Computed values

At the SevenNet-0 (machine-learned potential) level, La2CuVS6 [Fm-3m] (remark: without LO-TO splitting) shows a highest zone-center phonon frequency of 443 cm⁻¹.
At the WC level, MgAl2O4 spinel [Fd-3m] shows a calculated band gap of 5.32 eV.
At the DFT-r2SCAN level, BaPbHf2O6 [Pmm2] shows a formation energy of -3.29 eV per atom.
According to DFT-PBEsol, Cd3SnSe3Te [P3m1] (on the lattice of Cd3ZnSe3Te) has a mean distance to the nearest neighbour of 2.616 Å and a mean distance from the Sn site to its 4 nearest neighbours of 2.914 Å.
At the SevenNet-l3i5 (machine-learned potential) level, Li2TaNbO6 [R3] (-1.5% biaxial strain in the (0001) plane) shows an energy relative to the unstrained cell of 4.820 meV/atom and a mean in-plane stress, positive in tension of -4.469 GPa.
At the DFT-PBEsol level, YBO3 [Pnma] (at 3 GPa) shows a lattice constant a of 5.427 Å, a lattice constant b of 4.929 Å, a lattice constant c of 7.694 Å, a density of 4.767 g/cm³, a mean distance to the nearest neighbour of 1.542 Å and a mean distance from the Y site to its 9 nearest neighbours of 2.432 Å.
At the AM05 level, Ti4Al2CN [P-3m1] (at 10 GPa) shows a density of states at the Fermi level of 0.457 states/eV per atom.
According to DFT-PBE, HfZr2TiO8 [Pm] (-2.25% biaxial strain in the (100) plane) has a calculated band gap of 3.15 eV.